{"compound": "LaYSc2O6", "space_group": "P4/mmm", "method": "DFT (PBEsol)", "hole mass (harmonic mean over directions) [m_e]": 0.693}
{"compound": "BiFe2AlO6", "space_group": "R3", "method": "revPBE", "hole mass (harmonic mean over directions) [m_e]": 1.462, "largest spin moment on one atom [μB]": 3.849}
{"compound": "AlBi2O6Sc", "space_group": "P-6m2, no. 187", "method": "DFT (PBEsol)", "hole mass (harmonic mean over directions) [m_e]": 1.425, "shear modulus (Hill average) [GPa]": 48.79, "Young's modulus (Hill average) [GPa]": 132.5, "elastic constant C11 [GPa]": 195.0, "elastic constant C12 [GPa]": 134.9}
{"compound": "HfSe2", "system": "2D slab", "method": "DFT (LDA)", "hole mass (harmonic mean over directions) [m_e]": 0.154}
{"compound": "GeHfO8Si2", "space_group": "Imm2, no. 44", "system": "+2% (001) biaxial strain", "method": "GLLB-SC", "hole mass (harmonic mean over directions) [m_e]": 1.809}
{"compound": "Al2Ga4InN8Y", "space_group": "Pm, no. 6", "system": "uniaxial strain ε = +2.4% along [100]", "method": "GLLB-SC", "hole mass (harmonic mean over directions) [m_e]": 0.954}
{"compound": "Ge3N8Si3", "space_group": "Pm, no. 6", "system": "-0.75% (001) biaxial strain", "method": "DFT (PBE)", "hole mass (harmonic mean over directions) [m_e]": 1.346}
{"compound": "Hf4Pt3NiGe4", "space_group": "R3m", "method": "optB88-vdW", "hole mass (harmonic mean over directions) [m_e]": 0.405}
{"compound": "In2SSe", "system": "2D slab", "method": "DFT (PBE)", "remark": "doubtful", "hole mass (harmonic mean over directions) [m_e]": 3.531}
{"compound": "Pb4S2SeTe", "space_group": "Pm, no. 6", "method": "r2SCAN+rVV10", "hole mass (harmonic mean over directions) [m_e]": 0.203}
{"compound": "AlGaO6Sc2", "space_group": "R3, no. 146", "method": "BLYP", "remark": "doubtful", "hole mass (harmonic mean over directions) [m_e]": 2.071}
{"compound": "In2PAs", "space_group": "Cm", "method": "DFT (r2SCAN)", "hole mass (harmonic mean over directions) [m_e]": 0.064}
{"compound": "Mg2O6SiSn", "space_group": "R3, no. 146", "method": "DFT (r2SCAN)", "remark": "doubtful", "hole mass (harmonic mean over directions) [m_e]": 2.061}
{"compound": "Be2GeO6Ti", "space_group": "R3, no. 146", "method": "PBEsol+U", "hole mass (harmonic mean over directions) [m_e]": 2.507}
{"compound": "BaTiO3", "space_group": "I4/m", "method": "DFT (PBE)", "remark": "doubtful", "hole mass (harmonic mean over directions) [m_e]": 2.521}
{"compound": "NaLiS2", "space_group": "P3m1", "system": "+1.5% biaxial strain in the (0001) plane", "method": "DFT (PBE)", "hole mass (harmonic mean over directions) [m_e]": 1.466, "energy relative to the unstrained cell [meV/atom]": 2.120, "mean in-plane stress, positive in tension [GPa]": 1.117}